amorphous SiO2 with 4.1 OH per nm², N atom (in C8H26N4Zr; bonded to 2 C and Zr; one of 2 alike) of reacted Zr(NMe2)4 (turned into C8H26N4Zr (with H2 from the slab, on O)), coverage 0.69 per nm² by PBEsol ΔSCF on r²SCAN+rVV10 geometries (remark: its lab check passed, but had no case like this; one small patch, and a learned potential made the glass; the surface is metastable, as it has a lower form; other products may be lower) → N 1s core ionization energy (relative to the vacuum level of the surface with no adsorbate, calibrated using one experimental peak) 403.48 eV